Computed values

| Crystal | Symmetry | Theory | Colour CIELAB (L*) | Colour CIELAB (a*) | Colour CIELAB (b*) | Colour CIELAB (C*) |
|---|---|---|---|---|---|---|
| Sr-Ca-Zn-In compound SrCa₂Zn₂In₂ | R3̄m, no. 166 | DFT (r2SCAN) | 82 | -1 | 11 | 11 |
| Mg-Zn-Al compound Mg₇Zn₂Al₂ | C2/m, no. 12 | DFT (r2SCAN) | 94 | 0.00 | 0.00 | 0.00 |
| rhombohedral graphite (C) | R-3m | r2SCAN+rVV10 | 56 | 1 | 1 | 1 |
| lead cadmium platinum oxide (Pb₂CdPtO₆) | Cmmm, no. 65 | DFT (r2SCAN) | 53 | 0.00 | 1 | 1 |
| barium silver antimonide (BaAg₃Sb₂) | C2/m, no. 12 | r2SCAN+rVV10 | 73 | -1 | -2 | 3 |
| Ta-Ru-Pt compound Ta₂RuPt | I4/mmm, no. 139 | DFT (r2SCAN) | 79 | -2 | -4 | 4 |
| YMnAl2 | Cmcm | DFT (r2SCAN) | 79 | 0.00 | 3 | 3 |
| Sr-Mg-In-Al compound SrMg₂In₄Al | R3̄m, no. 166 | DFT (r2SCAN) | 91 | -1 | 2 | 2 |
| Ca-Pt-Zn-In compound Ca₂Pt₄Zn₃In | P4̄m2, no. 115 | DFT (r2SCAN) | 85 | -1 | 9 | 9 |
| RhGa2 | Cmcm | DFT (r2SCAN) | 74 | 0.00 | -3 | 3 |
| palladium gold antimonide (PdAuSb₄) | P2₁/c, no. 14 | DFT (r2SCAN) | 83 | 0.00 | -2 | 2 |
| copper zirconium sulfide (CuZr₄S₈) | F4̄3m, no. 216 | DFT (r2SCAN) | 67 | 2 | 7 | 8 |
| Ca8Cu3In4N5 | Immm | DFT (r2SCAN) | 74 | 2 | -1 | 2 |
| fcc Pd | - | DFT (r2SCAN) | 87 | 2 | 1 | 2 |
| NiRh3 | Pmmm | DFT (r2SCAN) | 91 | 0.00 | 3 | 3 |
| Zr4PN2 | Cmcm | DFT (r2SCAN) | 79 | -3 | 4 | 5 |
| magnesium nickel germanide (MgNi₉Ge₂) | P4/mmm, no. 123 | DFT (r2SCAN) | 85 | -2 | 4 | 5 |
| Sc-Ni-Al compound ScNi₅Al₇ | Imm2, no. 44 | DFT (r2SCAN) | 76 | 0.00 | 0.00 | 0.00 |
| scandium titanium tin carbide (ScTiSnC) | P6₃mc, no. 186 | DFT (r2SCAN) | 77 | 1 | 5 | 5 |
| tantalum nickel boride (Ta₃NiB₃) | Cmcm, no. 63 | DFT (r2SCAN) | 75 | 1 | 0.00 | 1 |
| strontium lanthanum phosphide (SrLa₄P₅) | Immm, no. 71 | r2SCAN+rVV10 | 59 | -1 | 1 | 1 |
| nickel iridium oxide (NiIrO₄) | Cmmm, no. 65 | r2SCAN+U | 71 | -7 | 10 | 12 |
| Ca-Pd-Au-Ga compound CaPdAuGa₂ | P4/nmm, no. 129 | DFT (r2SCAN) | 87 | -2 | 10 | 10 |
| Sr-Mg-In compound SrMgIn | Pnma, no. 62 | DFT (r2SCAN) | 81 | 3 | 4 | 5 |